DFT results

| Formula | Space group | Method | Remark | Result |
|---|---|---|---|---|
| Na2NiRh2S6 | C2/m | r²SCAN | - | mean Bader basin volume (Na) 9.5 Å³; mean Bader basin volume (Ni) 9.3 Å³; mean Bader basin volume (Rh) 14.1 Å³; mean Bader basin volume (S) 24.7 Å³ |
| Sr3MgIr8 | R3m | HSE06 | - | calculated band gap 0.00 eV |
| Y3P2Se | P-3m1 | r²SCAN | - | colour CIELAB (L*) 56; colour CIELAB (a*) -5; colour CIELAB (b*) -5; colour CIELAB (C*) 7 |
| Ba2ZnBi6 | C2/m | r2SCAN+rVV10 | - | quadrupole coupling size (Zn) 6.35 MHz; highest NQR line (Zn) 1.75 MHz |
| Sr3Sb2O | Cmcm | r2SCAN+rVV10 | metallic, and in good metals electrons carry most of the heat | bulk over shear modulus 1.69; longitudinal sound speed 3.89 km/s; transverse sound speed 2.24 km/s; mean sound speed 2.49 km/s; Debye temperature 240 K; minimum lattice thermal conductivity 0.49 W/(m K) |
| Y₄CoIr | C2/c | r²SCAN | - | states at Fermi level with spin-orbit coupling 0.59 per eV per atom; cohesive energy with spin-orbit coupling 4.93 eV/atom |
| Ba₂CuZn₂P₃ | P6₃/mmc | r2SCAN shifted to the HSE06 gap | - | refractive index at long wavelengths 3.16; electronic permittivity 9.97; refractive index at 589 nm 3.97; birefringence at long wavelengths 0.130; birefringence at 589 nm 0.203; onset of direct absorption at 1 per μm 1.83 eV |
| Yb₅Co₄Si₁₄ | P2₁/c | r²SCAN | - | formation energy -0.53 eV/atom |
| BaAu₉In₂ | R-3m | r²SCAN | - | nearest neighbours (Au–Au) 2.74 Å; nearest neighbours (Au–In) 3.12 Å; nearest neighbours (Ba–Au) 3.32 Å |
| LaPdAg4 | F-43m | r²SCAN | - | volume 19.8 Å³/atom |
| Ag2(SO4)F | C2 | r2SCAN+rVV10 | - | volume 12.5 Å³/atom |
| PdCu₃Zn₄ | P4/mmm | r²SCAN | - | permittivity at 633 nm (ε1) -16; permittivity at 633 nm (ε2) 2.4 |
| Sc₄Mo₂In₃C₃ | C2/c | r²SCAN | - | resistivity times mean free path along worst axis 110 ×10⁻¹⁶ Ω m² |
| Ti₈C₃P₂N₃ | P-3m1 | r²SCAN | - | unscreened plasma energy of free electrons 2.65 eV; least unscreened plasma energy over polarisations 2.17 eV; lowest plasmon 16.72 eV; plasmonic quality −ε1/ε2 at 633 nm 0.40; sunlight absorbed by an opaque piece 41 %; daylight through a 10 nm film 32 % |
| KAg₂IrCl₆ | R-3 | r2SCAN+SOC | - | valence spin splitting 0.00 meV; valence spin splitting coefficient α 0.00 eV Å; conduction spin splitting 0.00 meV; conduction spin splitting coefficient α 0.00 eV Å |
| LiBi₂Cl₇ | P-1 | r2SCAN+rVV10 | - | hole mass (at 3° from b) 0.80 m_e; hole mass (at 3° from the normal to the ab plane) 5.2 m_e; hole mass (at 17° from a) 12 m_e |